Simulation summary

Formula  System  Theory  Bond length Ge-S [Å]  Shortest bond length Ge-Ge [Å]  Longest bond length Ge-Ge [Å]
Ge(100)-(2×1), with one SH and one H on each dimer, and every SH on the same side of the row  surface Ge atom (bonded to S and 3 Ge; 2.1 Å below the surface's top heavy atom; one of 4 alike)  r²SCAN+rVV10  2.24  2.45  2.51